Calculated properties

PBEsol ΔSCF on r2SCAN+rVV10 geometries run on amorphous InGaZnO4 with a surface OH density of 6.9 nm⁻², surface Zn atom (bonded to 4 O; 2.6 Å below the adsorbate-free surface's top heavy atom) beside intact adsorbed HfCl4, θ = 0.86 nm⁻² (remark: its lab check passed, but had no case like this; one small patch, and a learned potential made the glass; the surface is metastable, as it has a lower form; a bond of the surface opens) finished: ΔE_B(Zn 2p3/2) relative to the substrate line = -0.10 eV
HSE06 ΔSCF on r2SCAN+rVV10 geometries run on clean wurtzite ZnO(10-10), surface Zn atom (bonded to 3 O, and to Cl of the adsorbate; level with the adsorbate-free surface's top heavy atom; one of 4 alike) beside the adsorbed product of the step HfCl4 → HfCl3* + Cl*, θ = 0.75 nm⁻² (remark: its lab check passed, but had no case like this; the product may have lower forms) finished: ΔE_B(Zn 2p3/2) relative to the substrate line = 0.41 eV